When TiPtS4 (space group P2/m) is calculated with DFT-PBE, the reciprocal of the direction-averaged inverse hole effective mass is 0.523 m_e. We ran DFT-HSE06 on an ultrathin sheet of bismuth chloride and found that its calculated E_gap is 4.3 eV. We ran PBE+U on Eu2GeP2 (space group Ibam) and found that its net spin moment is 2.9 μB per atom. We ran rSCAN on platinum disulfide (space group P-3m1) (remark: doubtful: the gap is so narrow that the bands may be crossed or inverted) and found that its calculated smallest valence-to-conduction band gap at the same k-point is 0.786 eV. We ran DFT-PBEsol on hcp yttrium ([11-20] axis strained by +1.5%, remaining dimensions unchanged) and found that its DOS within ~0.2 eV of E_F is 1.937 states/eV per atom, its Fermi velocity averaged over the Fermi surface is 2.624 10⁵ m/s, its strain energy is 1.268 meV/atom and its tension-positive uniaxial stress is 1.094 GPa. When barium iodide (space group Fm-3m) is calculated with DFT-PBEsol, the shear modulus (VRH average) is 8.06 GPa, the VRH-averaged elastic modulus E is 21.58 GPa, the elastic stiffness coefficient c11 is 41.58 GPa, the elastic stiffness coefficient c12 is 12.76 GPa and the elastic stiffness coefficient c44 is 5.35 GPa. When GaAl3PSbAs2 (space group Amm2) (+3.6% biaxial strain in the (001) plane, other dimensions held) is calculated with DFT-PBE, the calculated E_gap is 0.4 eV. We ran MACE-MPA-0 (machine-learned potential) on Zn3S2Se (space group Cm) and found that its formation energy from the elements is -0.8 eV per atom. When the indium gallium aluminum oxide In2GaAlO6 (space group P-6m2) (-2.25% biaxial strain in (0001), no Poisson relaxation) is calculated with HSE06@PBE, the calculated smallest valence-to-conduction band gap at the same k-point is 4.218 eV. When hexagonal copper(II) sulfide is calculated with r²SCAN+D3(BJ), the DOS within ~0.4 eV of E_F is 0.290 states/eV per atom. We ran DFT-PBE on Ge3N2P2 (space group Pm) ((001) plane strained biaxially by +1%) and found that its lattice parameter a is 7.967 Å, its lattice parameter b is 3.305 Å, its c is 9.175 Å, its volumetric mass density is 4.392 g/cm³, its mean nearest-neighbour distance is 2.038 Å and its minimum first-shell distance around P is 2.257 Å. We ran DFT-PBEsol on Fe2Co3Pt3 (space group P4mm) (+0.5% uniaxial strain along [100]) and found that its net spin moment is 1.5 μB per atom.